Simulation summary

H-capped Ge(110) (H:Ge = 1:1 in the top layer) carrying 1.5 adsorbed O per nm², 1.36 nm² surface cell by RPBE//r2SCAN+rVV10 (remark: r2SCAN+rVV10 missed its lab check on level shifts) -> change in vacuum level on surface modification, aligned to the potential in the slab interior 0.25 eV
nitrogen on the oxygen site near the interface of a-SiO2 on a-InGaZnO4, 1.3 Å from interface 1 in a-SiO2, coordinated by 2 Si and 1 Zn by r2SCAN (remark: one site in one model; the same calculation in HSE06 missed its lab check) -> E(0/-1) − E_V, with E_V of amorphous InGaZnO4 1.09 eV
4H-carborundum, O(i)-Si(C) complex, 4H polytype, charge -1, spin 1/2, on the hexagonal site of C, about Cs symmetry, nucleus: C with 4 Si at 1.86 to 1.89 Å, 3.28 Å from the atom with the most spin by HSE06 (remark: this charge is never the stable one) -> principal ¹³C hyperfine coupling constant of smallest magnitude 24.7 MHz, intermediate-magnitude principal value of the ¹³C hyperfine tensor 25.2 MHz, principal ¹³C hyperfine coupling constant of largest magnitude 39.0 MHz, part of the ¹³C hyperfine constant a_iso due to core-electron spin polarization -4.48 MHz
H_i in a-SnO2, site average by r2SCAN (remark: a learned potential made the glass; not checked against measurements; the RPA puts such levels lower in energy; some of its traps are shallow in r2SCAN, and may ionise in a larger cell) -> (+1/-1) level's depth below the conduction band minimum -0.96 eV, depth of the ε(+1/-1) transition level below the CBM, after any downhill hop at each charge -0.97 eV
CH2C* → CHC* + H* over the clean Al-terminated D023-ZrAl3(110) surface by harmonic transition-state theory on RPBE//rev-vdW-DF2 -> log10 k_fwd (s⁻¹) at 200 °C 1.4, log10 k_fwd (s⁻¹) at 300 °C 3.5, log10 k_fwd (s⁻¹) at 400 °C 4.9, 300 °C reverse rate constant per site at unit coverages, log10(k/s⁻¹) 7.6
individual gold atom adsorbed on the (111) surface of copper under an equibiaxial compressive strain of 3% by PBEsol (remark: not checked against measurements) -> adatom migration barrier for hopping in the most favourable direction 0.040 eV
reaction SiCH3* → CH3* + Si* on Si-terminated TaSi2(10-12) precovered with 11.8 Si per nm², surface cell area 1.53 nm² by RPBE//rev-vdW-DF2 (remark: not checked against measurements; the surface itself rearranges) -> ΔE of reaction with adsorbates at infinite separation -0.39 eV
hydroxylated α-Al2O3(0001) surface with 15.3 bridging OH groups per nm², C atom (in C10H14IrO4; bonded to O and 2 C; C-O 1.25 Å, C-C 1.42 to 1.52 Å; one of 2 alike) of the adsorbed product of the step O-H* + Ir(acac)3 → O-Ir(acac)2* + Hacac, adsorbed at an areal density of 0.73/nm² by r2SCAN ΔSCF on r2SCAN+rVV10 geometries (remark: not checked against measurements; the product may have lower forms) -> core-level C 1s binding-energy shift (relative to C bonded to O and 2 C in gaseous Ir(acac)3) -1.36 eV, initial-state part of the C 1s shift (relative to C bonded to O and 2 C in gaseous Ir(acac)3) -0.95 eV, final-state (screening) part of the C 1s shift (relative to C bonded to O and 2 C in gaseous Ir(acac)3) -0.41 eV
amorphous Ga-Zn-O with Ga:Zn = 1:5, Ga atom (bonded to 4 O; 2.34 Å from the defect) at interstitial H (charge -1; as a hydroxyl; nearest metals Ga at 2.3 Å, Zn at 2.6 Å, Zn at 2.7 Å, Ga at 2.7 Å and Ga at 3.4 Å) by r2SCAN (remark: such values missed their lab check; a learned potential made the glass; metals trap two of the electrons, and in HSE06 such forms are almost never as stable as charge +1) -> ⁷¹Ga QCC (C_Q) -13.1 MHz, asymmetry parameter η of the electric field gradient tensor 0.57
reaction H2* → 2 H* on Ni/Si-terminated NiSi(111) precovered with 6.9 Cl per nm², surface cell area 1.16 nm² by rev-vdW-DF2 (remark: not checked against measurements; the layer rearranges into a higher form than its reference, and a lower one may exist) -> ΔE of reaction with adsorbates at infinite separation 0.14 eV
fluorite calcium difluoride, F(i)-La(Ca) complex, minimum-energy configuration at every charge state by HSE06 (remark: not checked against measurements) -> relaxation volume in charge state +1 with the Fermi level at the valence band maximum 16.8 Å³, ΔV_rel (q = +1, E_F = E_C) 29.0 Å³
near-interfacial V_O defect (neighbor substitution: 2 Hf → 2 La) in the all-amorphous HfO2/SiO2 heterostructure, in the amorphous HfO2, 2.7 Å away from interface 1 by HISS (remark: one site in one model; shallow levels aren't counted; includes a wider rearrangement of the stack) -> equilibrium trap charge state with E_F at E_v of a-HfO2 2 e, stable charge state at the CBM of amorphous HfO2 -2 e